Pd4Se in P-421c was studied in DFT (r2SCAN), where its majority-minus-minority spin polarisation of the current equals 0.00 %, its lowest Drude plasma frequency in any crystal direction equals 2.29 eV, its ω_p (maximum over directions) equals 2.75 eV, its ρλ product equals 23.5 10⁻¹⁶ Ω m², its best-axis resistivity scaling figure of merit ρ_0 × λ equals 20.6 10⁻¹⁶ Ω m² and its resistivity–mean free path product along the least favorable axis equals 32.7 10⁻¹⁶ Ω m².